{"compound": "monoclinic LuLi5", "space_group": "C2/m", "method": "r2SCAN+D3(BJ)+SOC", "density of states within about 0.4 eV of the Fermi level [states/eV per atom]": 0.608}